Calculated properties

Calculations on NiVO9P2 [Pnma, No. 62] with r²SCAN+U yield a me*[010] of 16 m_0.

With r²SCAN, we obtain for Al4CuIrSr2 [Amm2, No. 38] a number of electrons in occupied 5d states per Ir atom of 8.4, an iridium 5d band centre (filled states only, Fermi level at zero) of -2.88 eV, a number of electrons in occupied 3d states per Cu atom of 9.7, a copper 3d band centre (filled states only, Fermi level at zero) of -3.67 eV, a number of electrons in occupied 3p states per Al atom of 2.5 and an aluminum 3p band centre (filled states only, Fermi level at zero) of -2.77 eV.

With r²SCAN+rVV10 shifted to the HSE06 gap, we obtain for Cs2ZnCl4 [Pnma] a refractive index along the a axis at 589 nm of 1.69, a RI at 589 nm (along b) of 1.67 and a nc(589 nm) of 1.68. As measured, Cs2ZnCl4 (Pnma) has a refractive index of 1.59 (at 589 nm, middle principal value) and a refractive index of 1.589 (at 589 nm, least principal value).

With r²SCAN, we obtain for RuFe4Nb [F-43m, No. 216] a R(450 nm) of 59 %, a R(550 nm) of 62 %, a R(633 nm) of 59 % and a R(650 nm) of 59 %.

Calculations on Ir2NiNb [P4/mmm, No. 123] with r²SCAN yield a R(450 nm) of 65 %, a R(550 nm) of 64 %, a R(633 nm) of 63 % and a R(650 nm) of 63 %.

Calculations on Mo6PaS8 [R-3, No. 148] with r²SCAN yield a density of states effective mass for electrons of 3.2 m_0, an effective density of states at the conduction band edge at 300 K of 1.4e+20 cm⁻³, a gap to the next-higher conduction band in the same spin channel of 0.00 eV, an E_CBM(opposite spin) − E_CBM of 0.40 eV, a hole effective mass mp* of 3.0 m_0 and a hole DOS effective mass of 3.1 m_0.

With r²SCAN, we obtain for PtV2N [R-3m, No. 166] a real part ε1 of the complex permittivity for 633 nm light of -3.7 and an imaginary part of the relative permittivity at 633 nm of 30.

Calculations on UBaKS4 [I4mm, No. 107] with r²SCAN+rVV10 yield a volume per atom of 30.0 Å³ per atom.